DFT results

transition-state theory on optB88-vdW//r²SCAN+rVV10 (no better than guessing on published processes) predicts that the initial uptake of MoO2Cl2 after the inhibitor 3-hexyne (100 Pa; a layer with a one-molecule gap in each cell wherever it stays) on clean Ru(0001) compared with amorphous HfO2 with an OH density of 6.7 nm⁻² (precursor partial pressure 10 Pa) (remark: r2SCAN+rVV10 missed its lab check on sticking probabilities; first steps on ideal surfaces, not a film's selectivity; one patch of a glass that a learned potential made; the limits are for a further step that takes 1 s or no time; this approach missed its lab check on selectivity; uptake on Ru(0001) is rough) has a lower bound on the base-10 logarithm of the uptake rate on Ru(0001) relative to HfO2 at 250 °C of -1.3, a lower bound on the base-10 logarithm of the uptake rate on Ru(0001) relative to HfO2 at 400 °C of -2.1, a lower bound on the base-10 logarithm of the uptake rate on Ru(0001) relative to HfO2 at 550 °C of -4.4, an upper end of the range of log10(rate on Ru(0001) / rate on HfO2) for uptake at 250 °C of 0.0, an upper end of the range of log10(rate on Ru(0001) / rate on HfO2) for uptake at 400 °C of 0.0 and an upper end of the range of log10(rate on Ru(0001) / rate on HfO2) for uptake at 550 °C of -0.1.